Calculated properties

Crystal & System & Theory & Remark & Result \\
\hline
a-InGaZnO4 & O atom (bonded to 1 In and 2 Ga; 3.70 Å from the defect) at an O vacancy holding one H (charge +1; as H on metal; the missing O was bonded to 1 In, 2 Ga and 1 Zn; nearest metals Ga at 1.9 Å, Zn at 2.1 Å, In at 2.3 Å, Ga at 2.5 Å and Ga at 2.9 Å) & HSE06 on r2SCAN geometries & such values missed their lab check; a learned potential made the glass & quadrupole coupling C_Q of ¹⁷O 6.09 MHz \\
gallium zinc oxide (amorphous, 1 Ga per 5 Zn) & O atom (bonded to 1 Ga and 2 Zn; 2.87 Å from the defect) at an O vacancy (charge 0; the missing O was bonded to 1 Ga and 2 Zn; nearest metals Ga at 1.6 Å, Zn at 1.7 Å, Zn at 2.4 Å, Zn at 2.8 Å and Zn at 2.8 Å) & HSE06 on r2SCAN geometries & such values missed their lab check; a learned potential made the glass; the sign means little, as η is near 1 & quadrupole coupling C_Q of ¹⁷O 3.59 MHz \\
a-InGaZnO (In:Ga:Zn = 4:2:3) & O atom (bonded to 2 Ga and 1 Zn; 3.23 Å from the defect) at an O vacancy holding one H (charge +1; as H on metal; the missing O was bonded to 1 In, 1 Ga and 1 Zn; nearest metals Ga at 1.9 Å, Zn at 2.3 Å, In at 2.6 Å, Zn at 3.0 Å and In at 3.5 Å) & LAK on r2SCAN geometries & such values missed their lab check; a learned potential made the glass & quadrupole coupling C_Q of ¹⁷O 4.17 MHz \\
a-InGaZnO (In:Ga:Zn = 1:3:2) & O atom (bonded to 1 In and 2 Ga at 1.85 to 2.17 Å), defect-free, quenched sample 1 & r2SCAN with semicore states & such values missed their lab check; a learned potential made the glass & quadrupole coupling C_Q of ¹⁷O 5.06 MHz \\
a-InGaZnO (In:Ga:Zn = 2:1:2) & O atom (bonded to 1 Ga and 2 Zn at 1.80 to 1.94 Å), defect-free, quenched sample 4 & r2SCAN with semicore states & such values missed their lab check; a learned potential made the glass; the sign means little, as η is near 1 & quadrupole coupling C_Q of ¹⁷O 4.88 MHz \\
a-InGaZnO (In:Ga:Zn = 2:1:1) & O atom (bonded to 3 In and 1 Ga at 1.97 to 2.30 Å), defect-free, quenched sample 1 & HSE06 on r2SCAN geometries & such values missed their lab check; a learned potential made the glass & quadrupole coupling C_Q of ¹⁷O 2.49 MHz \\
a-InGaZnO (In:Ga:Zn = 1:1:2) & O atom (bonded to 2 In and 2 Zn; 3.00 Å from the defect) at an O vacancy (charge +2; the missing O was bonded to 2 In and 2 Zn; nearest metals Zn at 2.1 Å, In at 2.1 Å, In at 2.5 Å, Zn at 2.7 Å and Zn at 3.3 Å) & r2SCAN meta-GGA & such values missed their lab check; a learned potential made the glass & quadrupole coupling C_Q of ¹⁷O -1.73 MHz; field-gradient asymmetry η 0.75 \\
a-InGaZnO (In:Ga:Zn = 5:1:6) & O atom (bonded to 1 Ga and 3 Zn; 2.94 Å from the defect) at interstitial H (charge -1; as H on metal; nearest metals Zn at 1.7 Å, Zn at 1.8 Å, Zn at 2.7 Å, Zn at 3.1 Å and Zn at 3.2 Å) & r2SCAN meta-GGA & such values missed their lab check; a learned potential made the glass; usually not the lowest form at this charge & quadrupole coupling C_Q of ¹⁷O -3.55 MHz; field-gradient asymmetry η 0.23 \\